r²SCAN predicts that BaZnP₁₄ in Pnma, no. 62 has a heat of formation of -0.30 eV per atom.
r²SCAN+rVV10 predicts that KLaTe2 in R-3m has a CBM effective mass of 0.58 mₑ.
r²SCAN shifted to the HSE06 gap predicts that Na₃Cu₃P₂ in R3̄m, no. 166 has a refractive index in the long-wavelength limit of 3.24, an ε_inf of 10.5, an index of refraction n for 589 nm light of 4.44, a birefringence Δn at long wavelengths of 0.688, a birefringence at 589 nm of 1.918 and a direct optical absorption onset E_onset at 1 μm⁻¹ of 1.33 eV.
r²SCAN+rVV10 predicts that TbZrSb in I4/mmm has a plasma energy of 3.18 eV, a Fermi velocity vF (rms) of 3.24 ×10⁵ m/s, a ρλ of 17.4 ×10⁻¹⁶ Ω m², a minimum unscreened plasma frequency of 2.63 eV, a largest principal plasma frequency of 3.42 eV and a resistivity × MFP along the best axis of 15.2 ×10⁻¹⁶ Ω m².